First-principles data

formula & symmetry & functional & result & measured \\
\hline
calcium ferrite-type magnesium aluminium oxide & - & G0W0 with the Bethe-Salpeter equation (from r²SCAN) & calculated Eg^opt (G0W0+BSE) 8.21 eV; lowest direct exciton energy (G0W0+BSE) 8.21 eV; calculated binding energy of the exciton associated with the optical gap 0.51 eV & - \\
orthorhombic-II hafnium(IV) oxide & - & G0W0 with the Bethe-Salpeter equation (from r²SCAN) & calculated Eg^opt (G0W0+BSE) 5.08 eV; lowest direct exciton energy (G0W0+BSE) 5.08 eV; calculated binding energy of the exciton associated with the optical gap 0.28 eV & HfO2 (monoclinic, P21/c): band gap = 5.8 eV \\
Cs₂HfO₃ & Cmcm, No. 63 & G0W0 with the Bethe-Salpeter equation (from r²SCAN) & calculated Eg^opt (G0W0+BSE) 5.37 eV; lowest direct exciton energy (G0W0+BSE) 5.39 eV; calculated binding energy of the exciton associated with the optical gap 0.84 eV & - \\
PZT 20/80 (Pb₅ZrTi₄O₁₅) & Cmm2, No. 35 & G0W0 with the Bethe-Salpeter equation (from r²SCAN) & calculated Eg^opt (G0W0+BSE) 3.20 eV; calculated binding energy of the exciton associated with the optical gap 0.43 eV & - \\
NaO₇RbSe₂ & P1̄, No. 2 & G0W0 with the Bethe-Salpeter equation (from r²SCAN) & calculated Eg^opt (G0W0+BSE) 4.92 eV; lowest direct exciton energy (G0W0+BSE) 4.97 eV; calculated binding energy of the exciton associated with the optical gap 2.16 eV & - \\
zirconium(IV) molybdate (ZrMo₂O₈) & P3̄m1, No. 164 & G0W0 with the Bethe-Salpeter equation (from r²SCAN) & calculated Eg^opt (G0W0+BSE) 4.05 eV; lowest direct exciton energy (G0W0+BSE) 4.10 eV; calculated binding energy of the exciton associated with the optical gap 1.38 eV & - \\